Calculated properties

V_Ga near the interface of HfO<sub>2</sub> with the (0001) face of GaN, in GaN, 3.5 Å from interface 1 (GaN (0001), Ga face, against HfO<sub>2</sub>), 4 N neighbours by HISS (remark: one site in one model; a metastable level in HSE06; includes a wider rearrangement of the stack; a broken-symmetry spin state; the same calculation in HSE06 missed its lab check) -> ε(+1/0) − E<sub>VBM</sub>, GaN 1.77 eV
La<sub>2</sub>O<sub>3</sub>(0001) (hexagonal, hydroxylated, 10.0 OH/nm²), band of the O-H stretch of weakly hydrogen-bonded OH bonded to three La (the higher in wavenumber of 2 such; 2 modes per cell) at the reacting site after the step O-H* + HfCl4 → O-HfCl3* + HCl, 1.2 nm² surface cell by PBEsol (remark: such values missed their lab check in r2SCAN+rVV10; one of several forms of this termination; the product may have lower forms) -> harmonic vibrational frequency (intensity-weighted average) 3609 cm-1
gaseous RhCl, name: rhodium monochloride by G0W0@ωB97X-D3(BJ)//ωB97X-D3(BJ) (remark: not checked against measurements) -> negative of the energy of occupied level 1 relative to vacuum, counted from the highest, degenerate levels grouped 9.0 eV, negative of the energy of occupied level 2 relative to vacuum, counted from the highest, degenerate levels grouped 9.5 eV, negative of the energy of occupied level 3 relative to vacuum, counted from the highest, degenerate levels grouped 9.8 eV, negative of the energy of occupied level 4 relative to vacuum, counted from the highest, degenerate levels grouped 10.0 eV, negative of the energy of occupied level 5 relative to vacuum, counted from the highest, degenerate levels grouped 11.0 eV, negative of the energy of occupied level 6 relative to vacuum, counted from the highest, degenerate levels grouped 11.1 eV
amorphous Ga-Zn oxide (Ga:Zn = 1:2), O atom (bonded to 4 Zn; to 1 Ga and 2 Zn without the defect; 3.64 Å from the defect) at interstitial H (charge -1; as a hydroxyl; nearest metals Ga at 2.4 Å, Ga at 2.5 Å, Zn at 2.8 Å, Ga at 2.8 Å and Zn at 3.3 Å) by LAK on r²SCAN geometries (remark: such values missed their lab check; a learned potential made the glass; it may ionize in a larger cell; metals trap two of the electrons, and in HSE06 such forms are almost never as stable as charge +1; includes a lasting rearrangement of the glass) -> ¹⁷O C_Q 2.77 MHz
zirconium disilicide (Cmcm, No. 63), migration of the ruthenium interstitial, with b the longest axis and c the shortest by r²SCAN -> QTAIM charge of Ru in the ground-state configuration -2.01 e, magnetic moment of Ru in the lowest-energy state 0 μB, relaxation volume Ω<sub>rel</sub> of the lowest-energy state 17.1 Å^3, shortest Ru-Si distance in the lowest-energy state 2.29 angstrom, shortest Ru-Zr distance in the lowest-energy state 2.95 angstrom
monoclinic HfO2(001) on amorphous SiO2, interstitial H (charge -1; 3.1 Å into the amorphous SiO2 from the interface; nearest its centre are H at 0.0 Å, Si at 1.5 Å and O at 2.5 Å) in a stack by PBEsol on HSE06 geometries (remark: atoms' shifts narrowly missed their lab check; one small model of the interface) -> change in Si 2p binding energy on introducing the defect (initial-state model, single atom, higher in value of 2 kinds of site 2.8 Å from the defect centre) -0.16 eV, O 1s ΔBE due to the defect (initial state, single atom, r = 3.1 Å from the defect centre) -0.47 eV, O 1s ΔBE due to the defect (initial state, single atom, r = 3.2 Å from the defect centre) -0.20 eV, O 1s ΔBE due to the defect (initial state, single atom, r = 3.5 Å from the defect centre) -0.13 eV, Si 2p ΔBE due to the defect (initial state, single atom, r = 3.5 Å from the defect centre) -0.17 eV, Si 2p ΔBE due to the defect (initial state, single atom, r = 3.7 Å from the defect centre) -0.11 eV
ordered Mg<sub>0.125</sub>Zn<sub>0.875</sub>Se (F-43m, No. 216), ruthenium at the magnesium position (Ru<sub>Mg</sub>), ordered alloy by DD-RSH-CAM (remark: less sure for a partly filled d or f shell; a charge may not be stable) -> charge-state transition level (2+/+) referenced to the VBM 0.58 eV, charge-state transition level (2+/+) under the CBM 2.62 eV, charge-state transition level (+/0) referenced to the VBM 0.78 eV, charge-state transition level (+/0) under the CBM 2.42 eV
bilayer with ZrS<sub>2</sub> below and ZrSSe above, AbC AcB stacking, ZrSSe layered S-Zr-Se from the bottom, stacking listed bottom to top, anions in uppercase, layers strained to a common in-plane lattice constant by optB86b-vdW (remark: not checked against measurements) -> electrostatic potential difference (vacuum above minus vacuum below) 25.4 mV, interlayer shear mode (SM) frequency for rigid layers 15.3 cm-1, rigid-layer compressional mode frequency 37.0 cm-1
single W adatom on Al(111) with Ti in a quarter of its top layer by transition-state theory on RPBE with r²SCAN+rVV10's prefactor (remark: not checked against measurements; the added element's arrangement is assumed) -> single-path hopping rate in the most favourable direction at 25 °C 8.5e-05 s⁻¹, single-path hopping rate in the most favourable direction at 100 °C 0.19 s⁻¹, single-path hopping rate in the most favourable direction at 250 °C 1300 s⁻¹, single-path hopping rate in the most favourable direction at 400 °C 170000 s⁻¹
SiHCl<sub>3</sub>* → SiHCl<sub>2</sub>* + Cl* on the Si-terminated C54 TiSi<sub>2</sub>(111) surface with 10.3 Cl/nm² preadsorbed, supercell area of 1.36 nm² by harmonic transition-state theory on r²SCAN+rVV10//rev-vdW-DF2 (remark: the same calculation in rev-vdW-DF2 missed its lab check on clean surfaces' barriers; the surface itself rearranges; the layer rearranges into a lower form than its reference; the layer has a lower arrangement that the search missed; counts from the reactant's rearranged layer; the top may be too high, as its layer is in a higher form than the reactant's; may include a further rebuilding of the surface) -> log10 k<sub>fwd</sub> (s⁻¹) at 200 °C -15.7, log10 k<sub>fwd</sub> (s⁻¹) at 300 °C -11.0, log10 k<sub>fwd</sub> (s⁻¹) at 400 °C -7.7
the reaction HCOOH* → HCOO* + H* on Mo(321) precovered with 6.3 Br per nm², 1.11 nm² cell by RPBE//rev-vdW-DF2 (remark: the reactant is unbound in this method, so this means little) -> energy barrier for the surface reaction from the adsorbed initial state 0.03 eV
elementary step H<sub>2</sub>O(ads) + O(ads) → 2 OH(ads) on Ir(211) precovered with 9.1 O atoms/nm², supercell area of 1.09 nm² by RPBE//rev-vdW-DF2 (remark: the layer rearranges into a higher form than its reference, and a lower one may exist; the layer has a lower arrangement that the search missed; the search may have missed a lower arrangement of the layer) -> transition-state energy relative to the separately adsorbed reactants 0.47 eV, activation barrier for the back reaction starting from separately adsorbed products 0.49 eV
hydroxylated bixbyite Y2O3(111), with 3.1 bridging OH per nm², surface Y atom (bonded to 6 O, and to O of the adsorbate; 1.2 Å below the adsorbate-free surface's top heavy atom) beside reacted MoO2Cl2 (split into ClMoO2 (on O and Y) and Cl (on Y)), coverage 0.52 per nm² by r²SCAN on r²SCAN+rVV10 geometries (remark: other products may be lower) -> Q<sub>Bader</sub> of Y (ground state) 2.22 e, final-state Bader charge of Y, including the core-hole charge 2.54 e
aqueous Si-O scission with H<sub>3</sub>PO<sub>4</sub> as the etching species (Si(OH)<sub>3</sub>-OSiH<sub>3</sub> cluster for SiO<sub>2</sub>), no additional explicit waters, 1 M etchant, associative pathway by ωB97M-V/C-PCM//B3LYP-D4 (remark: this method missed its lab check) -> activation free energy at 25 °C (largest rise from the reactants or any earlier minimum) 76.1 kJ/mol, log10 of the per-bond transition state theory rate in s⁻¹ at 25 °C in 1 M etchant -0.5
the reaction Rh(CH2CHCH2)(CO)2(g) + 8 H2O(g) → Rh(s) + 5 CO2(g) + 21/2 H2(g) by ωB97M-V with measured sublimation enthalpies (remark: this method missed its lab check) -> heat of reaction at 298 K (ΔH) 1.55 eV
wurtzite ZnO with Y on 4.17% of the cation sites and compensating vacancies on 2.08% of the cation sites, stress-free, one quasi-random Zn45Y2O48 cell by r²SCAN+rVV10 (remark: not checked against measurements) -> thickness-mode electromechanical coupling coefficient kt² 9.6 %